Computed values

HF2⁻-induced Si–N bond scission at the Si(OH)2-NH unit of the silicon nitride model ring Si(OH)2NH(SiH2NH)3 in water, 3 additional explicit water molecules, 1 M etchant, associative mechanism; ωB97M-V/SMD//B3LYP-D4 (remark: this method missed its lab check; in ωB97M-V/SMD it lies below a neighboring minimum, so is no barrier from that side); relative Gibbs energy of TS3 (Si-N scission, 25 °C, separated reactants = 0) 12.9 kJ/mol
the reaction CH3N(C)CH2CN(CH3)CH3* + O* → CH3N(C)CH2CN(CH2)CH3* + OH* on Ni(111); r2SCAN+rVV10//rev-vdW-DF2 (remark: not checked against measurements); reaction energy with each species adsorbed separately 0.02 eV
the aqueous cleavage of the Si-O bond of Si(OH)3-OSi(OH)3 (a cluster model of SiO2) by H3PO4 with H3O⁺, 3 further explicit waters, etchant at 1 mol/L, its parts already together, associative path; ωB97M-V/C-PCM//B3LYP-D4 (remark: this method missed its lab check; the change with temperature is unreliable); log10 of the pseudo-first-order Eyring rate constant per bond in s⁻¹ at 80 °C and 1 mol/L preassociated etchant 1.3; log10 of the pseudo-first-order Eyring rate constant per bond in s⁻¹ at 160 °C and 1 mol/L preassociated etchant 1.2
interfacial Si dangling bond (O₂Si back-bonds) at the Si(111)/SiO2 interface, 1.4 Å into the amorphous SiO2 from interface 1, total charge 0, reaction: Si• + NH3 → Si-NH2 + H; HSE (remark: one path at one site in one model; the released atom ends up bonded, not free; an end point may not be fully relaxed; not checked against measurements); E_IS relative to neutral DB + NH3(g) 0.27 eV